TaCuNi (P6_3/mmc, #194), lattice parameters set to TaIrNi values by SCAN+rVV10 → calculated energy gap 0.0 eV
Ta3InB (Pm-3m) by LDA → calculated energy gap 0.0 eV